Computed values

formula; symmetry; system; theory; remark; result
amorphous In-Ga-Zn oxide (In:Ga:Zn = 1:3:6); -; Zn atom (bonded to 6 O at 2.08 to 2.46 Å), defect-free, quenched sample 6; DFT-r2SCAN; "such values missed their lab check; a learned potential made the glass"; "nuclear quadrupole coupling constant C_Q of ⁶⁷Zn -14.4 MHz; EFG asymmetry parameter η 0.40"
4H-SiC; P63mc; Ti on Si's site next to interstitial F, 4H polytype, charge +1, on the Si site with 4 C at 1.88 to 1.89 Å; DFT-r2SCAN; such values missed their lab check; "Si 2p XPS binding energy shift from the pristine host (initial-state approximation, one atom 3.3 Å away from the defect center) 0.30 eV; mean initial-state C 1s binding energy shift of 3 atoms at 3.6 Å from the defect centre, relative to the pristine crystal 0.46 eV; Si 2p XPS binding energy shift from the pristine host (initial-state approximation, one atom 5.0 Å away from the defect center) 0.71 eV"
the reaction MoO2(acac)2* → MoO2(CH3C(O)CC(CH3)O)(acac)* + H* on Mo(110) precovered with 4.6 NH per nm²; -; 1.75 nm² cell, acac: acetylacetonate; harmonic transition-state theory on rev-vdW-DF2; "this method missed its lab check on clean surfaces' barriers; may be too fast, as any rise to the separated fragments isn't counted"; "log10 kf(200 °C) in s⁻¹ 8.1; log10 kf(300 °C) in s⁻¹ 9.0; log10 kf(400 °C) in s⁻¹ 9.6; log10(sr) at 300 °C, with sr the reactive sticking coefficient without blocking by the layer 0.0"
reaction Sc(N(CH3)2)3(g) + SiH3N(CH3)2(g) → ScSi(s) + 4 CH3NCH2(g) + 7/2 H2(g); -; -; ωB97M-V with measured sublimation enthalpies and rev-vdW-DF2's formation energy of the solid; this method missed its lab check; enthalpy change of the reaction at 298 K 3.49 eV
OsAl; Pm-3m; free-standing 1.91 nm thick (110) film, 9 atomic layers; DFT-r2SCAN; not checked against measurements; "E − E_bulk per atom at 0 K 0.234 eV atom⁻¹; excess energy per unit nominal surface area at 0 K 2.65 J m⁻²"
cubic IrAl; Pm-3m, cubic; vacancy-mediated Os diffusion, replacing iridium, with an iridium-site vacancy as its partner; optB86b-vdW on r²SCAN geometries; not checked against measurements; vacancy–solute binding energy, positive for attraction -0.06 eV
amorphous indium gallium oxide with an atomic In:Ga ratio of 1:2; -; "O atom (bonded to 3 In; 3.10 Å from the defect) at an O vacancy (charge 0; the missing O was bonded to 3 Ga; nearest metals Ga at 1.4 Å, Ga at 1.6 Å, Ga at 2.3 Å, In at 3.2 Å and In at 3.7 Å)"; DFT-r2SCAN; "not checked against measurements; a learned potential made the glass; includes a lasting rearrangement of the glass; with the core hole its sign may differ"; "O 1s XPS binding energy shift (initial-state approximation) referenced to the mean of all O sites in the defect-free film -0.19 eV; initial-state O 1s core-level binding energy shift relative to the same atom in the defect-free structure 0.11 eV"
amorphous gallium zinc oxide with an atomic Ga:Zn ratio of 2:1; -; "Ga atom (bonded to 4 O; 3.30 Å from the defect) at an O vacancy holding one H (charge -1; as H on metal; the missing O was bonded to 2 Ga and 1 Zn; nearest metals Ga at 1.8 Å, Ga at 1.9 Å, Ga at 3.1 Å, Ga at 3.1 Å and Zn at 3.3 Å)"; DFT-r2SCAN; "not checked against measurements; a learned potential made the glass; metals trap two of the electrons; without the cell's charged background, about 0.2 eV higher per unit of positive charge; with the core hole its sign may differ"; "Ga 1s XPS binding energy shift (initial-state approximation) referenced to the mean of all Ga sites in the defect-free film -0.19 eV; initial-state Ga 1s core-level binding energy shift relative to the same atom in the defect-free structure 0.12 eV"